First-principles data

Formula, Space group, Case, Method, Remark, Work function [eV]
BaCu2Al(10-10) slab, No. 194, 7.4-Å-thick slab, HSEsol, -, 3.03
La2Ni2Ga, C2/c, "(010) surface, 11.0 Å film", r²SCAN, -, 2.96
MnPtAl(11-20) slab, No. 194, 8.6-Å-thick slab, r²SCAN, -, 4.81
W2Cr(001) slab, No. 63, 8.7-Å-thick slab, r²SCAN, -, 4.86
AsSeCl, -, "neutral V_As center in a sheet, 36-atom simulation cell", LDA, doubtful, 5.85
TaMo, C2/m, "(010) surface, 6.8 Å film", HISS+SOC, -, 4.85
CrAl12(001) slab, No. 204, 11.2-Å-thick slab, rMS-RPBEl, -, 3.93
Co3Cu2Al2, R3m, "(11-20) surface, 6.5 Å film", N12, -, 4.06
Hf2RuRh, P4/mmm, "(110) surface, 4.5 Å film", BLYP, -, 3.34
Hf5Bi4(001) slab, No. 87, 3.8-Å-thick slab, PBEsol, -, 4.19
Ti5MoC6, C2/m, "(010) surface, 13.7 Å film", r²SCAN, -, 3.48
YbAu2Si2, I4/mmm, "(100) surface, 8.5 Å film", HSE06, -, 4.37